{"compound": "MoICl3", "space_group": "Cc", "method": "r2SCAN+U+rVV10", "calculated band gap [eV]": 0.00}
{"compound": "LaCuGeF", "space_group": "P4/nmm", "method": "r²SCAN", "calculated band gap [eV]": 0.00}
{"compound": "Ba2PdGa3Ge4", "space_group": "P-4m2", "method": "r²SCAN", "calculated band gap [eV]": 0.00}
{"compound": "Tl2U3Te6", "space_group": "C2/m", "method": "r2SCAN+rVV10", "calculated band gap [eV]": 0.00}